DFT results

## Hf2Fe3Co (No. 166)
r2SCAN meta-GGA results
reflectivity for light of wavelength 450 nm: 56 %
reflectivity for light of wavelength 550 nm: 60 %
reflectivity for light of wavelength 633 nm: 60 %
reflectivity for light of wavelength 650 nm: 60 %

## Rb4CdSb2 (R-3m)
r2SCAN+rVV10 results
mean Bader effective charge QB of Rb: 0.73 e
mean Bader effective charge QB of Cd: -0.18 e
mean Bader effective charge QB of Sb: -1.38 e

## SrCrCmZrO6 (R3m)
r2SCAN+U results
Cr–O nearest-neighbor distance: 1.95 Å
Zr–O nearest-neighbor distance: 2.01 Å
minimum Cm–O interatomic distance: 2.37 Å
Sr–O nearest-neighbor distance: 2.74 Å

## LaFeGa2 (Cmmm)
r2SCAN meta-GGA results
net magnetization: 0.00 Bohr magnetons per atom